Computed values

The reaction O-H* + SiI4 → O-SiI3* + HI (first ligand exchange) on α-cristobalite SiO2(101) surface with 4.9 single silanol groups/nm² (1.63 nm² cell) was studied in r²SCAN+rVV10, where its top of the slab's occupied states referenced to vacuum before the step equals -8.31 eV, its slab ε_LUMO referenced to the vacuum level (before reaction) equals -1.60 eV and its outward dipole change Δμ per cell (TS − initial surface) equals -0.17 e Å.
Within rev-vdW-DF2, the splitting of surface-bound CH3OH into surface-bound CH2OH and H on the iridium (211) surface already carrying 1.6 ethylcyclopentadienyl ligands per square nanometer (1.82 nm² cell) (remark: this method missed its lab check on clean surfaces' barriers; the barrier may be too high, as the path starts above the reactants' lowest state; any barrier to entering the layer is left out) is found to have an apparent activation barrier, referenced to the gas-phase reactant of -0.27 eV.
the reaction AlI3* → AlI2* + I* on Al/Sc-terminated Al3Sc(111) precovered with 2.5 (MeCp) per nm² (2.03 nm² cell) was studied in harmonic transition-state theory on rev-vdW-DF2 (remark: this method missed its lab check on clean surfaces' barriers; the surface itself rearranges; it may split as it lands; may include a further rebuilding of the surface; may be too fast, as any rise to the separated fragments isn't counted), where its log10(k1/s⁻¹), forward step, T = 200 °C equals 11.4, its log10(k1/s⁻¹), forward step, T = 300 °C equals 11.5 and its log10(k1/s⁻¹), forward step, T = 400 °C equals 11.6.
Within r²SCAN+rVV10, the reaction O-H* + SiCl4 → O-SiCl3* + HCl (first ligand exchange) on β-Ga2O3(010) carrying OH groups at 5.8 per nm² terminal and 5.8 per nm² bridging (1.37 nm² cell) (remark: this method missed its lab check on barriers; a higher saddle may lie on the way; other bonds change too) is found to have an activation energy from the adsorbed state of 0.84 eV and an overall Ea (max. rise from any state to a later state, incl. desorption) of 0.84 eV.